{"compound": "bare TiN(100) slab", "system": "reaction HfCl4 → HfCl3* + Cl* at a full inhibitor layer of pyridine (bound by pyridine → C5H4N* + ½ H2; 4.5 per nm²), less one molecule per cell,, lateral cell area: 1.78 nm²", "method": "r2SCAN+rVV10", "remark": "an unconfirmed saddle; other bonds change too", "q_B(reacting Ti, TS) from Bader charge analysis [e]": 1.96, "q_B(reacting N, TS) from Bader charge analysis [e]": -1.77, "q_B(reacting Hf, TS) from Bader charge analysis [e]": 2.25, "q_B(reacting Cl, TS) from Bader charge analysis [e]": -0.68}
{"compound": "bare C54-TiSi2(001)", "system": "reaction SiMe3(NMe2) → SiMe3* + NMe2* (with further changes of bonds; SiMe3(NMe2) = (dimethylamino)trimethylsilane), 1.57 nm² cell", "method": "r2SCAN+rVV10", "remark": "the slab has a lower form", "q_B(reacting Ti, TS) from Bader charge analysis [e]": 1.41, "q_B(reacting Si, TS) from Bader charge analysis [e]": 2.44, "q_B(reacting N, TS) from Bader charge analysis [e]": -1.39}
{"compound": "uncovered (110) surface of TiO2 in the rutile structure", "system": "etch step CH3F(g) → CH3 (on 1 O) + F (on 1 Ti) (CH3F breaking its C-F bond), lateral cell area of 1.15 nm²", "method": "r2SCAN+rVV10", "remark": "sensitive to the slab's thickness", "Bader charge of the reacting Ti atom in the activated complex [e]": 2.39, "Bader charge of the reacting O atom in the activated complex [e]": -1.06, "Bader charge of the reacting C atom in the activated complex [e]": 0.18, "Bader charge of the reacting F atom in the activated complex [e]": -0.64}